Within RPBE//rev-vdW-DF2, the reaction MoCl5(g) + 5 Zn(C2H5)2(g) → Mo(s) + 5 Zn(C2H5)Cl(g) + 5 C2H4(g) + 5/2 H2(g) (remark: this method missed its lab check, putting depositions too far uphill) is found to have an electronic reaction energy of -0.52 eV, a reaction free energy with each gas at 1 bar (200 °C) of -5.43 eV, a reaction free energy with each gas at 1 bar (300 °C) of -6.30 eV and a reaction free energy with each gas at 1 bar (400 °C) of -7.17 eV.
A C atom (in C9H9O3Ru; bonded to 2 H, C and Ru; C-C 1.43 Å, C-Ru 2.23 Å) of the adsorbed product of the step Ru(dmbd)(CO)3 → C9H9O3Ru* + H* (Ru(dmbd)(CO)3 dissociates at a C-H bond of one of the diene's methyls; dmbd = 2,3-dimethylbutadiene) on (2×2)-O_hcp/Ru(0001) at θ_O = 0.25 (0.99 nm⁻² coverage) was studied in r2SCAN ΔSCF on r2SCAN+rVV10 geometries (remark: its lab check passed, but had no case like this; the product may have lower forms), where its core-level C 1s binding energy (from the Fermi level, calibrated to one measured line) equals 283.35 eV.
A Zn atom (bonded to 4 O; 2.36 Å from the defect) at interstitial H (charge +1; as a hydroxyl; nearest metals Zn at 2.3 Å, Zn at 2.4 Å, Zn at 2.4 Å, Zn at 2.6 Å and Zn at 2.6 Å) in amorphous In-Zn oxide (In:Zn = 1:3) was studied in r²SCAN (remark: such values missed their lab check; a learned potential made the glass), where its quadrupole coupling C_Q of ⁶⁷Zn equals 12.1 MHz and its field-gradient asymmetry η equals 0.85.
Ru incorporated on the Si sublattice in zinc-blende SiGe (ordered alloy, lowest-energy configuration for each charge state) was studied in HSE (remark: the same atoms are lower as another defect; not checked against measurements), where its change in formation energy at a hydrostatic volume change of -1.5% (charge 0) equals -8 meV, its change in formation energy at a hydrostatic volume change of +1.5% (charge 0) equals 9 meV, its change in formation energy at -2% biaxial strain in the (001) plane in the most favourable orientation (charge 0) equals -26 meV, its change in formation energy at +2% biaxial strain in the (001) plane in the most favourable orientation (charge 0) equals 7 meV, its change in formation energy at -1% strain under uniaxial stress along [110] in the most favourable orientation (charge 0) equals -5 meV and its change in formation energy at +1% strain under uniaxial stress along [110] in the most favourable orientation (charge 0) equals 2 meV.